DFT results

## GaN (R3m), on the lattice of AlN
DFT-PBEsol results
electron effective mass m*: 0.20 mₑ
observed: unstrained GaN (wurtzite): electron mass 0.2 m_e (Gamma valley)

## monoclinic Mg₂Cd₄Se₂S₃Te (Cm, #8)
DFT-PBEsol results
electron effective mass m*: 0.12 mₑ

## RbTlSc2Te4 (P-6m2)
DFT-PBEsol results
electron effective mass m*: 0.61 mₑ

## rhombohedral PbHg₂ZnTe₄ (R3m, #160)
DFT-PBEsol results
remark: doubtful: the gap is so narrow that the bands may be inverted
electron effective mass m*: 0.07 mₑ